First-principles data

At the ωB97M-V/SMD//B3LYP-D4 level, the aq. reaction yielding CH4 + SiF(OH)2(OP(O)(OH)2) from SiF(OH)2(CH3) + H3PO4 (un-ionized molecules at 1 M in pure water, without explicit solvation) (remark: checked against only a few measurements) shows a Gibbs free energy of reaction at 25 °C of -80.4 kJ mol⁻¹ and a ΔE_elec of reaction of -87.7 kJ mol⁻¹.
According to r2SCAN-D4/SMD//B3LYP-D4, the aqueous reaction HF + H16GeSi9 (SMILES [SiH2]1[SiH]2[SiH2][SiH]3[SiH2][SiH]1[SiH2][SiH]([SiH2]2)[GeH2]3) → H17FGeSi9 (SMILES F[SiH]1[SiH2][SiH]2[SiH2][SiH]([GeH3])[SiH2][SiH]([SiH2]1)[SiH2]2) (un-ionized molecules at 1 M in pure water, without explicit solvation) (remark: checked against only a few measurements; the continuum hydrates HF too weakly) has a Gibbs free energy of reaction at 25 °C of -41.1 kJ mol⁻¹.
According to PBE0-D3(BJ)/SMD//B3LYP-D4, H2O2 + Si(OH)3(PH2) → H2O + Si(OH)3(OPH2) (in water) (un-ionized molecules at 1 M in pure water, without explicit solvation) (remark: checked against only a few measurements) has a Gibbs free energy of reaction at 25 °C of -384.5 kJ mol⁻¹.
At the ωB97M-V/SMD//B3LYP-D4 level, SiF3(SiH2SiH3) + H2O2 → SiF3(OSiH2SiH3) + H2O (in water) (un-ionized molecules at 1 M in pure water, without explicit solvation) (remark: checked against only a few measurements) shows a Gibbs free energy of reaction at 25 °C of -524.6 kJ mol⁻¹ and a ΔE_elec of reaction of -539.0 kJ mol⁻¹.
According to ωB97M-V/C-PCM//B3LYP-D4, the aq. reaction forming Mo(O)2(OH)(NH2) plus Mo(O)2(OH)(OOH) from H2O2 plus Mo(O)2(OH)(NHMo(O)2(OH)) (un-ionized molecules at 1 M in pure water, without explicit solvation) (remark: checked against only a few measurements) has a Gibbs free energy of reaction at 25 °C of -51.3 kJ mol⁻¹.
At the ωB97M-V/C-PCM//B3LYP-D4 level, the aqueous reaction H3PO4 + Ge(OH)(SiH3)3 → H2O + P(O)(OH)2(OGe(SiH3)3) (undissociated molecules at 1 mol/L in pure water, no explicit solvent) (remark: checked against only a few measurements) shows a Gibbs free energy of reaction at 25 °C of -16.2 kJ mol⁻¹.
At the ωB97M-V/SMD//B3LYP-D4 level, HCl + Sn(OH)3(OSnF3) → SnF3Cl + Sn(OH)4 (in water) (un-ionized molecules at 1 M in pure water, without explicit solvation) (remark: checked against only a few measurements) shows a Gibbs free energy of reaction at 25 °C of -48.9 kJ mol⁻¹ and a ΔE_elec of reaction of -42.2 kJ mol⁻¹.
At the PBE0-D3(BJ)/SMD//B3LYP-D4 level, SiF3(SiH2PH2) + H2O → SiF3(OH) + SiH3(PH2) (in water) (un-ionized molecules at 1 M in pure water, without explicit solvation) (remark: checked against only a few measurements) shows a Gibbs free energy of reaction at 25 °C of -100.6 kJ mol⁻¹.
According to DLPNO-CCSD(T)/CBS//B3LYP-D4 plus ωB97M-V/SMD solvation, the reaction between HCl and Ga(OH)2(NHGaF(OH)(H2O))(H2O) in water yielding Ga(OH)2(NH2)(H2O) and GaFCl(OH)(H2O) (un-ionized molecules at 1 M in pure water, without explicit solvation) (remark: checked against only a few measurements) has a Gibbs free energy of reaction at 25 °C of -66.2 kJ mol⁻¹.
According to DLPNO-CCSD(T)/CBS//B3LYP-D4 plus ωB97M-V/SMD solvation, the aqueous reaction Si(CH3)2(OSiH3)(C(CH3)3) + H2O → Si(OH)(CH3)2(C(CH3)3) + SiH3(OH) (undissociated molecules at 1 mol/L in pure water, no explicit solvent) (remark: checked against only a few measurements) has a Gibbs free energy of reaction at 25 °C of 9.4 kJ mol⁻¹.
At the PBE0-D3(BJ)/SMD//B3LYP-D4 level, the reaction Si(OH)3(OC(O)(CH3)) + HF → CH3COOH + SiF(OH)3 in aqueous solution (un-ionized molecules at 1 M in pure water, without explicit solvation) (remark: checked against only a few measurements; the continuum hydrates HF too weakly) shows a Gibbs free energy of reaction at 25 °C of -57.8 kJ mol⁻¹.
At the r2SCAN-D4/SMD//B3LYP-D4 level, CH3C(O)OOH + GeH2F(SiH3) → CH3COOH + GeH2F(OSiH3) (in water) (un-ionized molecules at 1 M in pure water, without explicit solvation) (remark: checked against only a few measurements) shows a Gibbs free energy of reaction at 25 °C of -432.0 kJ mol⁻¹.
At the DLPNO-CCSD(T)/CBS//B3LYP-D4 plus ωB97M-V/SMD solvation level, the aqueous reaction SiF3(CH2CH3) + H2O → CH3(CH3) + SiF3(OH) (undissociated molecules at 1 mol/L in pure water, no explicit solvent) (remark: checked against only a few measurements) shows a Gibbs free energy of reaction at 25 °C of -93.3 kJ mol⁻¹.
According to ωB97M-V/C-PCM//B3LYP-D4, H2O + Cd(OH)(TeH)(H2O)2 → Cd(OH)2(H2O)2 + TeH2 (in water) (un-ionized molecules at 1 M in pure water, without explicit solvation) (remark: checked against only a few measurements) has a Gibbs free energy of reaction at 25 °C of 108.7 kJ mol⁻¹.
According to ωB97M-V/SMD//B3LYP-D4, the aq. reaction forming Si(OH)(NH2)3 plus SiF(OH)3 from HF plus Si(NH2)3(OSi(OH)3) (un-ionized molecules at 1 M in pure water, without explicit solvation) (remark: checked against only a few measurements; the continuum hydrates HF too weakly) has a Gibbs free energy of reaction at 25 °C of -28.2 kJ mol⁻¹ and a ΔE_elec of reaction of -11.2 kJ mol⁻¹.
According to PBE0-D3(BJ)/SMD//B3LYP-D4, HOCl + GeH(OH)(SiH3)2 → HCl + GeH(OH)(SiH3)(OSiH3) (in water) (un-ionized molecules at 1 M in pure water, without explicit solvation) (remark: checked against only a few measurements) has a Gibbs free energy of reaction at 25 °C of -341.8 kJ mol⁻¹.
At the ωB97M-V/SMD//B3LYP-D4 level, the aq. reaction yielding NH3 + P(O)(OH)2(OAlCl2(H2O)) from H3PO4 + AlCl2(NH2)(H2O) (un-ionized molecules at 1 M in pure water, without explicit solvation) (remark: checked against only a few measurements) shows a Gibbs free energy of reaction at 25 °C of 3.2 kJ mol⁻¹ and a ΔE_elec of reaction of -4.5 kJ mol⁻¹.
According to r2SCAN-D4/SMD//B3LYP-D4, S(O)2(OH)(OOH) + SiH(OH)2(SiH3) → H2SO4 + Si(OH)3(SiH3) (in water) (un-ionized molecules at 1 M in pure water, without explicit solvation) (remark: checked against only a few measurements) has a Gibbs free energy of reaction at 25 °C of -462.1 kJ mol⁻¹.
At the LC-ωPBE-D3(BJ)/SMD//B3LYP-D4 level, HOCl + SiH(GeH3)3 → HCl + Si(OH)(GeH3)3 (in water) (un-ionized molecules at 1 M in pure water, without explicit solvation) (remark: checked against only a few measurements) shows a Gibbs free energy of reaction at 25 °C of -316.2 kJ mol⁻¹.
At the ωB97M-V/C-PCM//B3LYP-D4 level, CH3C(O)OOH + Si(OH)(CH3)(OSiH3)2 → CH3COOH + Si(OH)(OCH3)(OSiH3)2 (in water) (un-ionized molecules at 1 M in pure water, without explicit solvation) (remark: checked against only a few measurements) shows a Gibbs free energy of reaction at 25 °C of -325.2 kJ mol⁻¹.
According to ωB97M-V/SMD//B3LYP-D4, H2O + Si(SiH3)3(NHSiH3) → SiH3(NH2) + Si(OH)(SiH3)3 (in water) (un-ionized molecules at 1 M in pure water, without explicit solvation) (remark: checked against only a few measurements) has a Gibbs free energy of reaction at 25 °C of -26.6 kJ mol⁻¹ and a ΔE_elec of reaction of -10.0 kJ mol⁻¹.
At the ωB97M-V/SMD//B3LYP-D4 level, H2O2 + GeH(GeH3)(SiH3)2 → H2O + Ge(OH)(GeH3)(SiH3)2 (in water) (un-ionized molecules at 1 M in pure water, without explicit solvation) (remark: checked against only a few measurements) shows a Gibbs free energy of reaction at 25 °C of -343.9 kJ mol⁻¹ and a ΔE_elec of reaction of -359.3 kJ mol⁻¹.
According to LC-ωPBE-D3(BJ)/SMD//B3LYP-D4, the aqueous reaction Si(CH3)2(CH2Cl)(OSiH3) + H2O → Si(OH)(CH3)2(CH2Cl) + SiH3(OH) (undissociated molecules at 1 mol/L in pure water, no explicit solvent) (remark: checked against only a few measurements) has a Gibbs free energy of reaction at 25 °C of 10.4 kJ mol⁻¹.
According to DLPNO-CCSD(T)/CBS//B3LYP-D4 plus ωB97M-V/SMD solvation, HOCl + SiH(SiH3)2(OSiH3) → HCl + SiH(SiH3)(OSiH3)2 (in water) (un-ionized molecules at 1 M in pure water, without explicit solvation) (remark: checked against only a few measurements) has a Gibbs free energy of reaction at 25 °C of -446.6 kJ mol⁻¹.
According to PBE0-D3(BJ)/SMD//B3LYP-D4, SiF(SiH3)3 + NH2OH → SiF(ONH2)(SiH3)2 + SiH4 (in water) (un-ionized molecules at 1 M in pure water, without explicit solvation) (remark: checked against only a few measurements) has a Gibbs free energy of reaction at 25 °C of -68.6 kJ mol⁻¹.